DFT results

- ScHf₃C₄ [Pm3̄m, no. 221]: r²SCAN E_form -0.91 eV/atom
- Mg₃GeSbN₅ [P2₁, no. 4]: r2SCAN+rVV10 E_form -0.64 eV/atom
- PdTe₂ [R3̄m, no. 166]: optB86b-vdW E_form -0.26 eV/atom [lab value: PdTe2 (P-3m1): formation enthalpy -75.75 kJ/mol (298.15 K, solution calorimetry)]
- In₄Ge₄O₁₃F [F4̄3m, no. 216]: r2SCAN+rVV10 E_form -1.85 eV/atom
- SrB2O4 [C2]: r²SCAN E_form -2.91 eV/atom
- MgPt₃O₆ [C2/m, no. 12]: HSE06 E_form -0.78 eV/atom
- LiMnFeSiN₄ [I4̄, no. 82]: r²SCAN E_form -0.59 eV/atom
- MgCu₆Zn₅ [P3m1, no. 156]: r²SCAN E_form -0.07 eV/atom
- GaSe [C2/m, no. 12]: r2SCAN+rVV10 E_form -0.66 eV/atom [lab value: GaSe (phase not stated): formation enthalpy -38 kcal/mol (298 K)]
- K₃CoO₄ [Fmm2, no. 42]: r2SCAN+U E_form -1.30 eV/atom
- MoBSe [P3̄m1, no. 164]: r²SCAN E_form -0.49 eV/atom
- HgNiO₃ [R3̄, no. 148]: r2SCAN+U E_form -0.54 eV/atom
- CuAgP4 [P21]: r²SCAN E_form -0.10 eV/atom
- Pt₂TiO₆ [P2₁2₁2, no. 18]: r2SCAN+U E_form -1.56 eV/atom
- Mg₂Hf₂Te₄IBr₃ [P3m1, no. 156]: r2SCAN+rVV10 E_form -1.27 eV/atom
- Pd5AgHg2 [P4/mmm]: r²SCAN E_form -0.17 eV/atom
- PtSeS [F-43m]: HSE06 E_form -0.46 eV/atom
- PaAu₂Sn [P6₃/mmc, no. 194]: r²SCAN E_form -0.45 eV/atom
- Sr₂La₃Nb₃O₁₄ [C2, no. 5]: r²SCAN E_form -3.38 eV/atom
- RuSiSe [P2₁/c, no. 14]: r2SCAN+rVV10 E_form -0.43 eV/atom
- MnBe2B2 [C2/m]: r²SCAN E_form 0.00 eV/atom
- SbCl₂F [Pnma, no. 62]: HSE06+D3 E_form -1.42 eV/atom
- CaLa(O₂)₂F [P1, no. 1]: r²SCAN E_form -2.61 eV/atom
- MgPa₂O₆ [C2/c, no. 15]: HSE06 E_form -3.56 eV/atom